DFT results

Pd (Fm-3m), (111) surface, 8.9 Å film by DFT-r2SCAN → mean distance to the nearest neighbour 2.760 Å, distance between the film's outermost nuclei 6.768 Å, shortest distance between two atoms 2.753 Å